Simulation summary

Within VASP (mBJ), a layer of wurtzite-phase BP 10 micrometres thick containing 2 × 10¹⁵ dopants per cubic centimetre is found to have a breakdown voltage VB of 764 V, a peak electric field at breakdown of 0.965 MV/cm, a field at which the electron impact ionization coefficient reaches 10⁴ cm⁻¹ of 1.18 MV/cm and an electron drift velocity vd at breakdown of 0.991 10⁷ cm/s.

Within Quantum ESPRESSO (PBE), a 10 µm wurtzite AlN layer with a doping concentration of 5×10¹⁶ cm⁻³ is found to have a breakdown voltage VB of 1870 V, a log10 of the tunneling current at the breakdown voltage of -3.37 A/cm², a field at which the electron impact ionization coefficient reaches 10⁴ cm⁻¹ of 5.47 MV/cm and a hole ionisation threshold energy of 5.52 eV.

Within VASP (mBJ), 6 µm of 2H-BN, doped to 1e16 cm⁻³ is found to have a breakdown voltage VB of 3800 V, a field at which the electron impact ionization coefficient reaches 10⁴ cm⁻¹ of 9.63 MV/cm and a hole ionisation threshold energy of 8.35 eV.

Within VASP (mBJ), 1 µm of Ga3InAs4, doped to 3e16 cm⁻³ is found to have a breakdown voltage VB of 28.5 V, a log10 of the tunneling current at the breakdown voltage of -7.76 A/cm², a threshold energy for electron-initiated impact ionization of 2.89 eV, an electron drift velocity vd at breakdown of 0.446 10⁷ cm/s and a field at which the hole ionization coefficient β equals 10⁴ cm⁻¹ of 0.338 MV/cm.

AlGaAs2 with a thickness of 1.6 µm and a doping concentration of 1 × 10¹⁵ cm⁻³ was studied in diode avalanche simulation with ionisation coefficients from HSE06-matched PBE bands and PBE phonons, where its breakdown voltage VB equals 58.5 V.

a 10 µm wurtzite AlGaN2 layer with a doping concentration of 2×10¹⁶ cm⁻³ was studied in Quantum ESPRESSO (PBE), where its breakdown voltage VB equals 1300 V, its peak electric field at breakdown equals 3.28 MV/cm, its log10 of the tunneling current at the breakdown voltage equals -4.00 A/cm² and its electron drift velocity vd at breakdown equals 0.958 10⁷ cm/s.

a 6 µm wurtzite SiC layer with a doping concentration of 1×10¹⁶ cm⁻³ was studied in VASP (PBE), where its breakdown voltage VB equals 689 V, its peak electric field at breakdown equals 1.68 MV/cm, its field at which the electron impact ionization coefficient reaches 10⁴ cm⁻¹ equals 1.77 MV/cm and its electron drift velocity vd at breakdown equals 1.17 10⁷ cm/s.

InP with a dopant density of 2 × 10¹⁶ cm⁻³ over a thickness of 1.4 µm was studied in diode avalanche simulation with ionisation coefficients from HSE06-matched PBE bands and PBE phonons, where its breakdown voltage VB equals 57.2 V.